DFT (PBEsol) predicts that PtNi3Ge2Si2 (Pm) (+3% uniaxial strain along [001]) has a maximum distance from Ni to its first-shell neighbors of 2.856 Å and a mean transverse normal strain of -0.978 %.

DFT (PBE) predicts that PdNi7 (Pmmm) (-0.75% biaxial strain in the (001) plane) has a maximum distance from Ni to its first-shell neighbors of 2.894 Å and a strain perpendicular to the (001) plane of 0.703 %.